rVV10 gives indium replacing vanadium (In_V) in 1T-vanadium diselenide (1 in 9) (remark: doubtful) a net spin moment of the cell of 0.000 μB and a largest spin moment on one atom of 0.000 μB.
rVV10 gives tantalum replacing selenium (Ta_Se) (site 2 of 2) in epsilon-indium monoselenide (1 in 16) (remark: doubtful: the moment doesn't fit the electron count, so bands are partly filled on this k-mesh) a net spin moment of the cell of 0.778 μB and a largest spin moment on one atom of 0.120 μB.
EV93 predicts that copper replacing nickel (Cu_Ni) in NiCo3BaO8 (R-3m, no. 166) (1 in 4) has a net spin moment of the cell of 7.002 μB and a largest spin moment on one atom of 0.870 μB.
r²SCAN+D4 predicts that a neutral vacancy on the radium sublattice (V_Ra) in Sr2RaF6 (I4/mmm, no. 139) (36-atom cell) has a net spin moment of the cell of 2 μB and a largest spin moment on one atom of 0.188 μB.
r²SCAN+rVV10 gives antimony replacing tellurium (Sb_Te) (site 2 of 2) in Zn3Cd3S4Te2 (P3m1, no. 156) (1 in 8) (remark: doubtful: the moment doesn't fit the electron count, so bands are partly filled on this k-mesh) a net spin moment of the cell of 0.556 μB and a largest spin moment on one atom of 0.139 μB.
DFT-r2SCAN predicts that a neutral vacancy on the cesium sublattice (v_Cs) (7-fold site) in VNaCs2O4 (P2_1/m, no. 11) (32-atom cell) has a net spin moment of the cell of 1 μB and a largest spin moment on one atom of 0.146 μB.
DD-r²SCANH predicts that a neutral vacancy on the barium sublattice (V_Ba) in SnAlBaH (P3m1, no. 156) (36-atom cell) (remark: doubtful) has a net spin moment of the cell of 2 μB.
DFT-r2SCAN predicts that a neutral lithium-on-lanthanum antisite (Li_La) in double perovskite RuLa2LiO6 (40-atom cell) (remark: not the ground state) has a net spin moment of the cell of 10 μB and a largest spin moment on one atom of 1.626 μB.
DFT-PBEsol predicts that a neutral Mg vacancy in MgY2GeO6 (R-3) (40-atom cell) has a net spin moment of the cell of 2 μB and a largest spin moment on one atom of 0.162 μB.
DFT-r2SCAN gives lead replacing aluminum (Pb_Al) in AlZn2NO2 (Cmc2_1, no. 36) (1 in 6) a net spin moment of the cell of 0.926 μB and a largest spin moment on one atom of 0.204 μB.
DFT-r2SCAN gives a neutral vacancy on the titanium sublattice (v_Ti) (6-fold site) in VTi2HfO8 (Cm, no. 8) (36-atom cell) a net spin moment of the cell of 1 μB and a largest spin moment on one atom of 0.735 μB.
DSH gives silicon replacing nitrogen (Si_N) in WNa5NO4 (Cmc2_1, no. 36) (1 in 4) a net spin moment of the cell of 1 μB.
DFT-HSE06 predicts that copper replacing zinc (Cu_Zn) (site 3 of 6) in ZnSe (zinc selenide) (Cm, no. 8) (1 in 18) (remark: doubtful) has a net spin moment of the cell of 0.000 μB and a largest spin moment on one atom of 0.000 μB.
optB86b-vdW gives Ru substituting for Sr (17-fold site) in beta-Sr2SiO4 (P21/c) (1 in 8) (remark: doubtful: the run may have ended in a false, metastable or unconverged electronic or spin state) a net spin moment of the cell of 2.03 μB and a largest spin moment on one atom of 1.635 μB.
DFT-r2SCAN predicts that Be substituting for Sn in 2H-SnS2 (P-3m1) (1 in 9) (remark: doubtful: the moment doesn't fit the electron count, so bands are partly filled on this k-mesh) has a net spin moment of the cell of 1.479 μB and a largest spin moment on one atom of 0.185 μB.
DFT (LDA) gives silicon replacing antimony (Si_Sb) (6-fold site) in a sheet of Bi2Sb2S3Se3 (1 in 12) (remark: doubtful) a net spin moment of the cell of 0.000 μB and a largest spin moment on one atom of 0.000 μB.
r²SCAN+D4 predicts that Bi substituting for Te (site 2 of 5) in Ga3AlSeTe5 (Cm) (1 in 15) (remark: doubtful) has a net spin moment of the cell of 0.223 μB and a largest spin moment on one atom of 0.028 μB.
r²SCAN+D3(BJ) predicts that arsenic replacing sulfur (As_S) (site 4 of 4) in SnHf2S4Se2 (P3m1, no. 156) (1 in 16) (remark: doubtful: the moment doesn't fit the electron count, so bands are partly filled on this k-mesh) has a net spin moment of the cell of 0.750 μB and a largest spin moment on one atom of 0.240 μB.
r²SCAN+D3(BJ) gives phosphorus replacing selenium (P_Se) (next to 3 Pt) in PtSn3S6Se2 (P3m1, no. 156) (1 in 6) a net spin moment of the cell of 1 μB and a largest spin moment on one atom of 0.267 μB.
DFT-HSE06 predicts that N substituting for O (1-fold site) in PbVO3 (P4mm) (16.7% N) has a net spin moment of the cell of 0.997 μB and a largest spin moment on one atom of 0.980 μB.
DFT-HSE06 gives mercury replacing aluminum (Hg_Al) in Al2InSc3N6 (Pmmm, no. 47) (1 in 8) (remark: doubtful) a net spin moment of the cell of 0.001 μB and a largest spin moment on one atom of 0.000 μB.
DFT-PBEsol gives niobium replacing magnesium (Nb_Mg) in Mg2C (dimagnesium carbide) (Fm-3m, no. 225) (1 in 32) (remark: doubtful) a net spin moment of the cell of 0.330 μB and a largest spin moment on one atom of 0.016 μB.
DFT-PBEsol gives sulfur replacing oxygen (S_O) (site 3 of 3) in Ti2FeKO6 (C2/c, no. 15) (1 in 24) (remark: not the ground state) a net spin moment of the cell of 20 μB and a largest spin moment on one atom of 3.588 μB.
DFT-PBEsol gives a neutral vacancy on the uranium sublattice (V_U) in fluorite uranium dioxide (24-atom cell) a net spin moment of the cell of 10 μB and a largest spin moment on one atom of 1.491 μB.